First-principles data

Sc5CoGa4 (space group P4/mmm), (1 1 0) surface, 9.1 Å thick film by PBEsol => surface energy per unit area 1.39 J m-2
BaPtZnIn (space group R3m), (11-20) surface, 4.5 Å film by HSE06 (remark: doubtful: it includes the strain energy of another functional's geometry) => surface energy per unit area 0.68 J m-2
La5Ag4 (space group C2/m), (0 1 0) surface, 8.0 Å thick film by HSE06 (remark: doubtful: it includes the strain energy of another functional's geometry) => surface energy per unit area 0.74 J m-2
PbSn4S5 (space group I4), (1 0 0) surface, 18.3 Å thick film by LDA (remark: doubtful: it includes the strain energy of another functional's geometry) => surface energy per unit area 0.31 J m-2
scandium dioxide (ScO2) (space group C2/m), (0 1 0) surface, 8.4 Å thick film by r²SCAN => surface energy per unit area 1.58 J m-2
YAg2Al (space group Fm-3m), (1 1 0) surface, 9.5 Å thick film by SevenNet-l3i5 (machine-learned potential) => surface energy per unit area 0.87 J m-2
ZrNiSi (space group I4/mmm), (0 0 1) surface, 19.4 Å thick film by optB86b-vdW (remark: doubtful: it includes the strain energy of another functional's geometry) => surface energy per unit area 2.06 J m-2
hexagonal sodium phosphide (space group P6_3/mmc), (10-10) surface, 8.5 Å thick film by LDA (remark: doubtful: it includes the strain energy of another functional's geometry) => surface energy per unit area 0.79 J m-2